Computed values

| crystal | system | functional | remark | ⁶⁷Zn quadrupole coupling constant (C_Q) [MHz] |
|---|---|---|---|---|
| InGaZnO$_{4}$ in the amorphous state | Zn atom (bonded to 4 O at 1.88 to 2.12 Å), defect-free, quenched sample 7 | LAK on r2SCAN geometries | such values missed their lab check; a learned potential made the glass | 31.1 |